Within PBE, Mg3Zn4O7 (R3m) (R3m order with 14% unlike pairs) is found to have a calculated density of 4.299 g cm⁻³, a mean nearest-neighbour distance of 1.997 angstrom, an a-axis length of 3.268 angstrom and a unit-cell parameter c of 55.93 angstrom. TaSbO5 (I4mm) (at 3 GPa) was studied in SevenNet-0 (machine-learned potential), where its volume equals 18.3 Å^3/atom. Ga2B2N3P (Pmm2) was studied in HSE06@PBE, where its calculated minimum direct band gap equals 2.741 eV. Within GFN1-xTB (tight binding), Nb₂Mo₂S₅Se₃ (P3m1) (remark: doubtful: it relaxed to a cell whose proportions differ from the given one's by over 8%) is found to have a density of states within about 0.4 eV of the Fermi energy of 0.522 states/eV per atom. MoCr₂Si₆ (C222) ((001)-plane biaxial strain: +0.5%) was studied in PBE, where its volume equals 12.6 Å^3/atom. PtPdSi (P-62m) (-1% biaxial strain in the (0001) plane) was studied in PBE (remark: without LO-TO splitting), where its highest-frequency Γ mode without LO–TO splitting equals 383 cm-1. Within PBEsol, Ti₂AgZn (P4/mmm) is found to have an E_f of -0.08 eV per atom. Within PBE, Na₂PtO₂ (Immm) ((001)-plane biaxial strain: +2.4%) is found to have a conduction-band effective mass of 0.93 m_e.